r²SCAN+rVV10 run on cubic ZnNb4Te8 (F-43m, #216) finished: bulk modulus = 59 GPa
r2SCAN run on monoclinic TiV6Mo2 (C2/m, #12) finished: bulk modulus = 158 GPa